* BaSrHf2O6 (space group Imm2), +3.38% shear strain between [100] and [010]: MS2 (remark: doubtful) directional harmonic mean hole mass ⟨1/mh*⟩⁻¹ 2.355 m_0